a collision-limit estimate on ωB97M(2)//PBE0-D3(BJ) with Lindemann falloff predicts that the gas-phase reaction W((CH3)3CN)2(N(CH3)2)2 → W((CH3)3CN)(N(CH3)2)2 + (CH3)3CN (remark: not checked against measurements; a species has a lower, rearranged form; the products need a change of spin) has a lg(k_upper / s⁻¹) at 300 °C, 100 Pa of N2 of -27.7.
transition-state theory on PBE0-D3(BJ) with Lindemann falloff predicts that the gas-phase reaction Al(dmap)I2 → Al(CH3N(CH2)CH2CH(CH3)O)I + HI (dmap: 1-dimethylamino-2-propoxide) (remark: the same calculation in ωB97M-V missed its lab check on main-group rates; the saddle lies below the separated products; a bond opens before this saddle, over an unknown barrier) has a lg(k_upper / s⁻¹) at 300 °C, 100 Pa of N2 of -11.2.
a collision-limit estimate on r2SCAN-D4//PBE0-D3(BJ) with Lindemann falloff predicts that the gas-phase reaction SiI3OCH(CH2N(CH3)2)(CH3) → SiI3OCH(CH2NCH3)(CH3) + CH3 (remark: not checked against measurements; a species has a lower, rearranged form) has a lg(k_upper / s⁻¹) at 300 °C, 100 Pa of N2 of -4.5.
a collision-limit estimate on r2SCAN-D4//PBE0-D3(BJ) with Lindemann falloff gives the gas-phase reaction CH3N(CH3)CHO → CH3N(CH3)CO + H (remark: not checked against measurements) a lg(k_upper / s⁻¹) at 300 °C, 100 Pa of N2 of -17.5.
a collision-limit estimate on ωB97M-V//PBE0-D3(BJ) with Lindemann falloff predicts that the gas-phase reaction Ru(dmpd)2 → Ru(dmpd) + dmpd (dmpd: 2,4-dimethylpentadienyl) (remark: not checked against measurements; unsure, as CCSD(T) disagrees) has a lg(k_upper / s⁻¹) at 300 °C, 100 Pa of N2 of -19.0.
a collision-limit estimate on ωB97M-V//PBE0-D3(BJ) with Lindemann falloff gives the gas-phase reaction Al(CH3)2Cl → Al(CH3)2 + Cl (remark: not checked against measurements) a lg(k_upper / s⁻¹) at 300 °C, 100 Pa of N2 of -31.4.
a collision-limit estimate on ωB97M(2)//PBE0-D3(BJ) with Lindemann falloff gives the gas-phase reaction WBr5 → WBr4 + Br (remark: not checked against measurements; spin-orbit coupling is treated only roughly) a lg(k_upper / s⁻¹) at 300 °C, 100 Pa of N2 of -2.3.
a collision-limit estimate on ωB97M(2)//PBE0-D3(BJ) with Lindemann falloff predicts that the gas-phase reaction MoO2F2 → MoO2F + F (remark: not checked against measurements) has a lg(k_upper / s⁻¹) at 300 °C, 100 Pa of N2 of -32.7.
a collision-limit estimate on PBE0-D3(BJ) with Lindemann falloff predicts that the gas-phase reaction CH2C(OH)CHCO → CH2C(CH)OH + CO (remark: not checked against measurements; a species has a lower, rearranged form; the products need a change of spin) has a lg(k_upper / s⁻¹) at 300 °C, 100 Pa of N2 of -9.3.
a collision-limit estimate on r2SCAN-D4//PBE0-D3(BJ) with Lindemann falloff predicts that the gas-phase reaction Al(CH3)2Br → Al(CH3)Br + CH3 (remark: not checked against measurements) has a lg(k_upper / s⁻¹) at 300 °C, 100 Pa of N2 of -11.0.
transition-state theory on ωB97M(2)//ωB97M-V with Lindemann falloff predicts that the gas-phase reaction Co(tmeda)Cl2 → Co(CH3N(CH2)CH2CH2N(CH3)CH3)Cl + HCl (tmeda: tetramethylethylenediamine) (remark: the same calculation in ωB97M-V missed its lab check on main-group rates; the saddle lies below the separated products; a ground state's spin is unsure; a bond opens before this saddle, over an unknown barrier) has a lg(k_upper / s⁻¹) at 300 °C, 100 Pa of N2 of -8.3.
a collision-limit estimate on ωB97M-V//PBE0-D3(BJ) with Lindemann falloff predicts that the gas-phase reaction Si(CH3)3(OH) → Si(CH3)2(OH) + CH3 (remark: not checked against measurements) has a lg(k_upper / s⁻¹) at 300 °C, 100 Pa of N2 of -17.6.
a collision-limit estimate on CCSD(T)//PBE0-D3(BJ) with Lindemann falloff predicts that the gas-phase reaction MoOF3 → MoOF2 + F (remark: not checked against measurements) has a lg(k_upper / s⁻¹) at 300 °C, 100 Pa of N2 of -23.9.
a collision-limit estimate on ωB97M-V//PBE0-D3(BJ) with Lindemann falloff predicts that the gas-phase reaction SiCl2(CH3)2 → SiCl2(CH2)(CH3) + H (remark: not checked against measurements) has a lg(k_upper / s⁻¹) at 300 °C, 100 Pa of N2 of -21.3.
a collision-limit estimate on r2SCAN-D4//PBE0-D3(BJ) with Lindemann falloff gives the gas-phase reaction TaCp(CO)4 → Ta(CO)4 + Cp (remark: not checked against measurements) a lg(k_upper / s⁻¹) at 300 °C, 100 Pa of N2 of -23.7.
a collision-limit estimate on ωB97M-V//PBE0-D3(BJ) with Lindemann falloff predicts that the gas-phase reaction Al(CH3CH(CH2)CH3)2(CH3O) → Al(CH3CH(CH2)CH3)(CH3CHCH2)(CH3O) + CH3 (remark: not checked against measurements) has a lg(k_upper / s⁻¹) at 300 °C, 100 Pa of N2 of -11.0.
a collision-limit estimate on CCSD(T)//PBE0-D3(BJ) with Lindemann falloff gives the gas-phase reaction CH2CCHC(CH2)OH → CH2CCHC(CH2)O + H (remark: not checked against measurements) a lg(k_upper / s⁻¹) at 300 °C, 100 Pa of N2 of -15.4.
a collision-limit estimate on ωB97M-V//PBE0-D3(BJ) with Lindemann falloff gives the gas-phase reaction Si2Cl6 → SiCl2SiCl3 + Cl (remark: not checked against measurements) a lg(k_upper / s⁻¹) at 300 °C, 100 Pa of N2 of -23.2.
a collision-limit estimate on PBE0-D3(BJ) with Lindemann falloff predicts that the gas-phase reaction cyclo[C(CH2CH3)(SiCl3)CHCHCHCH] → EtCp + SiCl3 (remark: not checked against measurements) has a lg(k_upper / s⁻¹) at 300 °C, 100 Pa of N2 of -5.4.
a collision-limit estimate on ωB97M-V//PBE0-D3(BJ) with Lindemann falloff predicts that the gas-phase reaction SiBr2(CH3)2 → SiBr(CH3)2 + Br (remark: not checked against measurements) has a lg(k_upper / s⁻¹) at 300 °C, 100 Pa of N2 of -19.4.
a collision-limit estimate on r2SCAN-D4//PBE0-D3(BJ) with Lindemann falloff gives the gas-phase reaction Zn(C2H5)(dmap) → Zn(dmap) + C2H5 (dmap: 1-dimethylamino-2-propoxide) (remark: not checked against measurements) a lg(k_upper / s⁻¹) at 300 °C, 100 Pa of N2 of -4.0.
transition-state theory on ωB97M(2)//PBE0-D3(BJ) with Lindemann falloff predicts that the gas-phase reaction Al(iPr-amd)Cl2 → Al(CH3)Cl2 + CH3CH(CH3)NCNCH(CH3)CH3 (iPr-amd: N,N'-diisopropylacetamidinate) (remark: the same calculation in ωB97M-V missed its lab check on main-group rates; the saddle lies below the separated products; a bond opens before this saddle, over an unknown barrier) has a lg(k_upper / s⁻¹) at 300 °C, 100 Pa of N2 of -9.9.
a collision-limit estimate on ωB97M(2)//PBE0-D3(BJ) with Lindemann falloff gives the gas-phase reaction IrCp(CO)2 → Ir(CO)2 + Cp (remark: not checked against measurements; far from the other functionals; spin-orbit coupling is treated only roughly) a lg(k_upper / s⁻¹) at 300 °C, 100 Pa of N2 of -19.9.
a collision-limit estimate on CCSD(T)//PBE0-D3(BJ) with Lindemann falloff predicts that the gas-phase reaction NiCp2 → NiCp + Cp (remark: not checked against measurements) has a lg(k_upper / s⁻¹) at 300 °C, 100 Pa of N2 of -13.5.
a collision-limit estimate on ωB97M-V//PBE0-D3(BJ) with Lindemann falloff gives the gas-phase reaction MoOF4 → MoOF3 + F (remark: not checked against measurements) a lg(k_upper / s⁻¹) at 300 °C, 100 Pa of N2 of -19.4.
a collision-limit estimate on PBE0-D3(BJ) with Lindemann falloff predicts that the gas-phase reaction RuOF → RuF + O (remark: not checked against measurements; a ground state's spin is unsure; spin-orbit coupling is treated only roughly) has a lg(k_upper / s⁻¹) at 300 °C, 100 Pa of N2 of -34.7.
a collision-limit estimate on ωB97M-V//PBE0-D3(BJ) with Lindemann falloff gives the gas-phase reaction AlFI2 → AlFI + I (remark: not checked against measurements) a lg(k_upper / s⁻¹) at 300 °C, 100 Pa of N2 of -16.2.
a collision-limit estimate on ωB97M(2)//PBE0-D3(BJ) with Lindemann falloff predicts that the gas-phase reaction Al(CH3CH(CH2)CH3)2I → Al(CH3CH(CH2)CH3)2 + I (remark: not checked against measurements) has a lg(k_upper / s⁻¹) at 300 °C, 100 Pa of N2 of -17.2.
a collision-limit estimate on ωB97M-V//PBE0-D3(BJ) with Lindemann falloff predicts that the gas-phase reaction Al(CH3O)Cl2 → AlCl2 + CH3O (remark: not checked against measurements) has a lg(k_upper / s⁻¹) at 300 °C, 100 Pa of N2 of -24.4.
transition-state theory on r2SCAN-D4//PBE0-D3(BJ) with Lindemann falloff predicts that the gas-phase reaction Al(EtCp)I2 → AlHI2 + cyclo[C(CHCH3)CHCHCHCH] (remark: the same calculation in ωB97M-V missed its lab check on main-group rates; the saddle lies below the separated products; a bond opens before this saddle, over an unknown barrier) has a lg(k_upper / s⁻¹) at 300 °C, 100 Pa of N2 of -2.0.
a collision-limit estimate on PBE0-D3(BJ) with Lindemann falloff gives the gas-phase reaction Hf(CH3O)(MeCp)2(CH3) → Hf(CH3O)(MeCp)(CH3) + MeCp (remark: not checked against measurements) a lg(k_upper / s⁻¹) at 300 °C, 100 Pa of N2 of -12.2.
transition-state theory on r2SCAN-D4//PBE0-D3(BJ) with Lindemann falloff gives the gas-phase reaction AlH2(CH3CH(CH3)O) → AlH3 + CH3C(CH3)O (remark: the same calculation in ωB97M-V missed its lab check on main-group rates; the saddle lies below the separated products) a lg(k_upper / s⁻¹) at 300 °C, 100 Pa of N2 of 0.6.